DFT results

* CdCrF6 (space group R-3): r2SCAN meta-GGA calculated band gap 0.71 eV
* BaZnPF (space group P4/nmm): HSE06 hybrid DFT calculated band gap 1.23 eV
* Li3NbS4 (space group I-42m): r²SCANh calculated band gap 3.40 eV
* Pb2SnF6 (space group P31m): HSE06 hybrid DFT calculated band gap 3.56 eV
* LiCuS (space group Pnma): DD-r²SCANH with spin-orbit coupling calculated band gap 2.14 eV [experiment: LiCuS (phase not stated): optical gap = 2.0 eV (assuming indirect transition, sputtered film, optical transmission and reflection)]
* KPt4Bi2 (space group R-3m): r²SCAN+rVV10 calculated band gap 0.00 eV
* Li2ZrBr6 (space group Fddd): HSE06 hybrid DFT calculated band gap 3.90 eV
* Rb2BaOsO6 (space group R-3): r2SCAN meta-GGA calculated band gap 1.34 eV
* rhodium vanadate (RhVO4) (space group Cmm2): HSE06 hybrid DFT calculated band gap 1.03 eV
* K2CuP2O7 (space group P-421m): r²SCAN+rVV10 calculated band gap 1.65 eV
* Ca2FeNbO6 (space group R3): r²SCAN+U calculated band gap 2.78 eV
* ScTi2CuB5 (space group Cmcm): r2SCAN meta-GGA calculated band gap 0.00 eV